PBEsol on rescaled r2SCAN geometries predicts that an isolated 2.06 nm thick (0001) slab of Pd2Al3 [#164] (20-atomic-layer slab, both surfaces Al-terminated, unrelaxed spacing of 1.02 Å to the subsurface Pd layer, T = 300 K, transport along [1-100]) (remark: not checked against measurements) has a ballistic conductance per width of 14.0 G₀/nm, a ballistic conductance per cross-sectional area of 0.528 ×10¹⁵ S/m², a ratio to the bulk's ballistic conductance per area of 0.926 and a ratio to the bulk's conductivity (at the same constant relaxation time) of 0.963.
DFT-r2SCAN predicts that an isolated 0.72 nm thick (100) slab of Nb3Al [#223] (5 atomic planes, top and bottom surfaces both Al/Nb-terminated, 300 K, in-plane transport along the more conductive <100> direction) (remark: not checked against measurements; magnetic here, unlike the bulk, perhaps spuriously; functionals differ widely on its moments) has a ballistic conductance per width of 5.71 G₀/nm, a ballistic conductance per cross-sectional area of 0.619 ×10¹⁵ S/m², a ratio to the bulk's ballistic conductance per area of 0.642, a ratio to the bulk's conductivity (at the same constant relaxation time) of 0.817 and a share of the ballistic conductance in the majority spin channel of 43 %.
PBEsol on rescaled r2SCAN geometries gives an isolated 1.24 nm thick (111) slab of TiSi2 [#70] (cell setting a shortest and c longest, 20 layers thick, Si termination top and bottom with the cut 0.28 Å above the next Si layer, ordered adsorbed Cl at 4.4 nm⁻² on the top side only, 300 K, current flowing along [10-1]) (remark: not checked against measurements) a ballistic conductance per width of 5.81 G₀/nm, a ballistic conductance per cross-sectional area of 0.364 ×10¹⁵ S/m², a ratio to the bulk's ballistic conductance per area of 0.622 and a ratio to the bulk's conductivity (at the same constant relaxation time) of 0.303.
DFT-r2SCAN predicts that an isolated 1.3 nm thick (110) slab of Al3Sc [#221] (9-atomic-layer slab, Al termination on both surfaces, ordered H overlayer adsorbed on the upper one at a coverage of 4.2 atoms/nm², 300 K, current ∥ [1-10]) (remark: not checked against measurements) has a ballistic conductance per width of 7.93 G₀/nm, a ballistic conductance per cross-sectional area of 0.473 ×10¹⁵ S/m², a ratio to the bulk's ballistic conductance per area of 0.827, a ratio to the bulk's conductivity (at the same constant relaxation time) of 0.505 and a ratio to the clean film's ballistic conductance (along the same crystal direction) of 1.10.
PBEsol on rescaled r2SCAN geometries predicts that a free-standing 0.77 nm thick (010) film of RhSi [Pnma] (5 atomic layers, 300 K, current along [100]) (remark: not checked against measurements; functionals differ widely on its moments) has a ballistic conductance per width (Fermi level shifted by -0.2 eV) of 3.42 G₀/nm, a ballistic conductance per width (Fermi level shifted by -0.1 eV) of 4.15 G₀/nm, a ballistic conductance per width (Fermi level shifted by +0.1 eV) of 2.97 G₀/nm and a ballistic conductance per width (Fermi level shifted by +0.2 eV) of 3.04 G₀/nm.
DFT-r2SCAN predicts that a free-standing 0.61 nm thick (110) film of Mo3Al [Pm-3n] (7 atomic layers, both faces Mo-terminated and cut 0.87 Å above the next Al layer, 300 K, current along [001]) (remark: not checked against measurements; magnetic here, unlike the bulk, perhaps spuriously; functionals differ widely on its moments) has a ballistic conductance per width of 5.33 G₀/nm, a ballistic conductance per cross-sectional area of 0.674 ×10¹⁵ S/m², a ratio to the bulk's ballistic conductance per area of 1.17, a ratio to the bulk's conductivity (at the same constant relaxation time) of 1.21 and a share of the ballistic conductance in the majority spin channel of 54 %.
PBEsol on rescaled r2SCAN geometries predicts that a free-standing 0.68 nm thick (112) film of NbAs [I41md] (6 atomic layers, unlike faces with the top one Nb-terminated, with 3.2 F atoms/nm² adsorbed in an ordered layer on the top face, 300 K, current along [11-1]) (remark: not checked against measurements; functionals differ widely on its moments) has a ballistic conductance per width of 2.73 G₀/nm, a ballistic conductance per cross-sectional area of 0.315 ×10¹⁵ S/m², a ratio to the bulk's ballistic conductance per area of 9.66, a ratio to the bulk's conductivity (at the same constant relaxation time) of 4.88, a share of the ballistic conductance in the majority spin channel of 51 % and a ratio to the clean film's ballistic conductance (along the same crystal direction) of 0.750.
RPBE on rescaled r2SCAN geometries predicts that a free-standing 4.94 nm thick (110) film of W [Im-3m] (22 atomic layers, 300 K, current along [1-1-1]) (remark: not checked against measurements) has a ballistic conductance per width (Fermi level shifted by -0.2 eV) of 54.0 G₀/nm, a ballistic conductance per width (Fermi level shifted by -0.1 eV) of 54.2 G₀/nm, a ballistic conductance per width (Fermi level shifted by +0.1 eV) of 62.8 G₀/nm and a ballistic conductance per width (Fermi level shifted by +0.2 eV) of 69.5 G₀/nm.
DFT-r2SCAN gives an isolated 1.13 nm thick (11-20) slab of MoP [#187] (7-atomic-layer slab, ordered Cl adsorption on the top side at a coverage of 5.6 × 10¹⁴ atoms/cm², conduction along [1-100] at 300 K) (remark: not checked against measurements; magnetic here, unlike the bulk, perhaps spuriously; functionals differ widely on its moments; the adsorbed atoms are so close that they probably repel and overlap) a ballistic conductance per width of 4.10 G₀/nm, a ballistic conductance per cross-sectional area of 0.280 ×10¹⁵ S/m², a ratio to the bulk's ballistic conductance per area of 0.472, a ratio to the bulk's conductivity (at the same constant relaxation time) of 0.207, a share of the ballistic conductance in the majority spin channel of 56 % and a ratio to the clean film's ballistic conductance (along the same crystal direction) of 0.941.
PBEsol on rescaled r2SCAN geometries gives a free-standing 1.34 nm thick (001) film of Cu3Al [Pmmn] (with the a axis shorter than b, 12 atomic layers, both faces Al/Cu-terminated and cut 0.77 Å above the next Cu layer, 300 K, current along [100]) (remark: not checked against measurements) a ballistic conductance per width (Fermi level shifted by -0.2 eV) of 14.4 G₀/nm, a ballistic conductance per width (Fermi level shifted by -0.1 eV) of 14.8 G₀/nm, a ballistic conductance per width (Fermi level shifted by +0.1 eV) of 15.6 G₀/nm and a ballistic conductance per width (Fermi level shifted by +0.2 eV) of 15.3 G₀/nm.
DFT-r2SCAN gives a free-standing 1.07 nm thick (100) film of Cu [Fm-3m] (6 atomic layers, with 7.8 N atoms/nm² adsorbed in an ordered layer on the top face, 300 K, current along [001]) (remark: not checked against measurements; the adsorbed layer is unstable against desorbing as molecules) a ballistic conductance per width (Fermi level shifted by -0.2 eV) of 9.03 G₀/nm, a ballistic conductance per width (Fermi level shifted by -0.1 eV) of 8.36 G₀/nm, a ballistic conductance per width (Fermi level shifted by +0.1 eV) of 9.48 G₀/nm and a ballistic conductance per width (Fermi level shifted by +0.2 eV) of 10.2 G₀/nm.
PBEsol on rescaled r2SCAN geometries predicts that an isolated 0.49 nm thick (0001) slab of Ta2N [#164] (3-atomic-layer slab, both surfaces Ta-terminated, unrelaxed spacing of 1.26 Å to the subsurface N layer, T = 300 K, transport along [11-20]) (remark: not checked against measurements) has a ballistic conductance per width (Fermi level shifted by -0.2 eV) of 5.53 G₀/nm, a ballistic conductance per width (Fermi level shifted by -0.1 eV) of 5.28 G₀/nm, a ballistic conductance per width (Fermi level shifted by +0.1 eV) of 5.87 G₀/nm and a ballistic conductance per width (Fermi level shifted by +0.2 eV) of 6.18 G₀/nm.
RPBE on rescaled r2SCAN geometries gives an isolated 0.65 nm thick (0001) slab of Os [#194] (3-atomic-layer slab, ordered O adsorption on the top side at a coverage of 7.7 × 10¹⁴ atoms/cm², conduction along [11-20] at 300 K) (remark: not checked against measurements) a ballistic conductance per width (Fermi level shifted by -0.2 eV) of 7.62 G₀/nm, a ballistic conductance per width (Fermi level shifted by -0.1 eV) of 7.66 G₀/nm, a ballistic conductance per width (Fermi level shifted by +0.1 eV) of 7.83 G₀/nm and a ballistic conductance per width (Fermi level shifted by +0.2 eV) of 7.17 G₀/nm.
DFT-r2SCAN predicts that an isolated 1.44 nm thick (110) slab of RuSi [#221] (7-monolayer film, J ∥ [1-10], 300 K) (remark: not checked against measurements) has a ballistic conductance per width (Fermi level shifted by -0.2 eV) of 10.2 G₀/nm, a ballistic conductance per width (Fermi level shifted by -0.1 eV) of 9.43 G₀/nm, a ballistic conductance per width (Fermi level shifted by +0.1 eV) of 7.94 G₀/nm and a ballistic conductance per width (Fermi level shifted by +0.2 eV) of 7.41 G₀/nm.
DFT-r2SCAN predicts that an isolated 3.03 nm thick (111) slab of OsAl [#221] (35 atomic layers, Al-terminated on both sides, T = 300 K, transport along [1-21]) (remark: not checked against measurements) has a ballistic conductance per width of 34.4 G₀/nm, a ballistic conductance per cross-sectional area of 0.880 ×10¹⁵ S/m², a ratio to the bulk's ballistic conductance per area of 0.645 and a ratio to the bulk's conductivity (at the same constant relaxation time) of 0.421.
DFT-r2SCAN gives a free-standing 0.85 nm thick (11-20) film of Al3Ir [P63/mmc] (4 atomic layers, 300 K, current along [0001]) (remark: not checked against measurements) a ballistic conductance per width (Fermi level shifted by -0.2 eV) of 3.12 G₀/nm, a ballistic conductance per width (Fermi level shifted by -0.1 eV) of 3.11 G₀/nm, a ballistic conductance per width (Fermi level shifted by +0.1 eV) of 2.91 G₀/nm and a ballistic conductance per width (Fermi level shifted by +0.2 eV) of 3.22 G₀/nm.
PBEsol on rescaled r2SCAN geometries gives an isolated 1.43 nm thick (001) slab of Ru2Al3 [#139] (10-atomic-layer slab, both surfaces Al-terminated, unrelaxed spacing of 1.26 Å to the subsurface Ru layer, T = 300 K, transport along [110]) (remark: not checked against measurements) a ballistic conductance per width (Fermi level shifted by -0.2 eV) of 10.4 G₀/nm, a ballistic conductance per width (Fermi level shifted by -0.1 eV) of 9.56 G₀/nm, a ballistic conductance per width (Fermi level shifted by +0.1 eV) of 8.43 G₀/nm and a ballistic conductance per width (Fermi level shifted by +0.2 eV) of 7.87 G₀/nm.
DFT-r2SCAN predicts that an isolated 1.24 nm thick (111) slab of NiSi2 [#225] (12-atomic-layer slab, both surfaces Si-terminated, unrelaxed spacing of 0.78 Å to the subsurface Ni layer, ordered N adlayer (8 atoms/nm²) on the top surface, T = 300 K, transport along [1-21]) (remark: not checked against measurements; the adsorbed layer is unstable against desorbing as molecules) has a ballistic conductance per width (Fermi level shifted by -0.2 eV) of 7.19 G₀/nm, a ballistic conductance per width (Fermi level shifted by -0.1 eV) of 6.95 G₀/nm, a ballistic conductance per width (Fermi level shifted by +0.1 eV) of 6.72 G₀/nm and a ballistic conductance per width (Fermi level shifted by +0.2 eV) of 7.18 G₀/nm.
DFT-r2SCAN predicts that a free-standing 0.65 nm thick (111) film of Al2Sc [Fd-3m] (5 atomic layers, both faces Al-terminated and cut 1.64 Å above the next Sc layer, 300 K, current along [1-21]) (remark: not checked against measurements; very sensitive to the Fermi level) has a ballistic conductance per width of 3.57 G₀/nm, a ballistic conductance per cross-sectional area of 0.423 ×10¹⁵ S/m², a ratio to the bulk's ballistic conductance per area of 0.773 and a ratio to the bulk's conductivity (at the same constant relaxation time) of 0.688.
PBEsol on rescaled r2SCAN geometries predicts that an isolated 0.63 nm thick (110) slab of TaC [#225] (4-monolayer film, J ∥ [001], 300 K) (remark: not checked against measurements) has a ballistic conductance per width (Fermi level shifted by -0.2 eV) of 5.49 G₀/nm, a ballistic conductance per width (Fermi level shifted by -0.1 eV) of 5.46 G₀/nm, a ballistic conductance per width (Fermi level shifted by +0.1 eV) of 5.35 G₀/nm and a ballistic conductance per width (Fermi level shifted by +0.2 eV) of 5.17 G₀/nm.
RPBE on rescaled r2SCAN geometries predicts that a free-standing 1.14 nm thick (110) film of WSi2 [I4/mmm] (5 atomic layers, with 5.6 H atoms/nm² adsorbed in an ordered layer on the top face, 300 K, current along [1-1-1]) (remark: not checked against measurements) has a ballistic conductance per width of 6.35 G₀/nm, a ballistic conductance per cross-sectional area of 0.429 ×10¹⁵ S/m², a ratio to the bulk's ballistic conductance per area of 2.69, a ratio to the bulk's conductivity (at the same constant relaxation time) of 1.40 and a ratio to the clean film's ballistic conductance (along the same crystal direction) of 1.01.
PBEsol on rescaled r2SCAN geometries predicts that an isolated 0.43 nm thick (10-11) slab of NbSi2 [#180] (11-layer slab, Si-terminated on both sides, outermost Si–Si interlayer spacing 0.67 Å before relaxation, transport along [11-2-3] at 300 K) (remark: not checked against measurements; the relaxation wasn't fully converged; functionals differ widely on its moments) has a ballistic conductance per width (Fermi level shifted by -0.2 eV) of 1.90 G₀/nm, a ballistic conductance per width (Fermi level shifted by -0.1 eV) of 1.71 G₀/nm, a ballistic conductance per width (Fermi level shifted by +0.1 eV) of 1.67 G₀/nm and a ballistic conductance per width (Fermi level shifted by +0.2 eV) of 1.50 G₀/nm.
RPBE on rescaled r2SCAN geometries gives an isolated 1.06 nm thick (100) slab of TiN [#225] (5-atomic-layer slab, ordered Cl adsorption on the top side at a coverage of 5.6 × 10¹⁴ atoms/cm², conduction along [011] at 300 K) (remark: not checked against measurements) a ballistic conductance per width of 15.3 G₀/nm, a ballistic conductance per cross-sectional area of 1.11 ×10¹⁵ S/m², a ratio to the bulk's ballistic conductance per area of 0.902, a ratio to the bulk's conductivity (at the same constant relaxation time) of 0.785 and a ratio to the clean film's ballistic conductance (along the same crystal direction) of 0.880.
PBEsol on rescaled r2SCAN geometries predicts that a free-standing 5.06 nm thick (110) film of NiAl [Pm-3m] (25 atomic layers, 300 K, current along [001]) (remark: not checked against measurements) has a ballistic conductance per width (Fermi level shifted by -0.2 eV) of 62.0 G₀/nm, a ballistic conductance per width (Fermi level shifted by -0.1 eV) of 61.5 G₀/nm, a ballistic conductance per width (Fermi level shifted by +0.1 eV) of 59.3 G₀/nm and a ballistic conductance per width (Fermi level shifted by +0.2 eV) of 56.9 G₀/nm.